DFT results

Crystal & Symmetry & System & Functional & Remark & Magnetic moment [μB/atom] \\
\hline
TaTiCo$_6$ & Pmm2 & -2% (001) biaxial strain & r2SCAN & doubtful & 0.9 \\